- the reaction Zn(C2H5)2Cl* → Zn(C2H5)Cl* + C2H5* on Ru(0001): harmonic transition-state theory on r²SCAN+rVV10//rev-vdW-DF2 (remark: the same calculation in rev-vdW-DF2 missed its lab check on barriers; a reactant or product has no intact minimum; further bonds break past the saddle) 200 °C forward rate constant, log10(k/s⁻¹) 11.7, 300 °C forward rate constant, log10(k/s⁻¹) 11.9, 400 °C forward rate constant, log10(k/s⁻¹) 12.1
- surface step MoBr$_{4}$* + B* → MoBr$_{3}$* + BBr* on the (110) face of molybdenum: harmonic transition-state theory on rev-vdW-DF2 (remark: this method missed its lab check on barriers; only an estimate, as no saddle converged; a reactant or product has no intact minimum; further bonds break past the saddle) common logarithm of the rate constant of the forward reaction in s⁻¹ per site, at 200 °C and unit coverages 3.7, common logarithm of the rate constant of the forward reaction in s⁻¹ per site, at 300 °C and unit coverages 5.2, common logarithm of the rate constant of the forward reaction in s⁻¹ per site, at 400 °C and unit coverages 6.3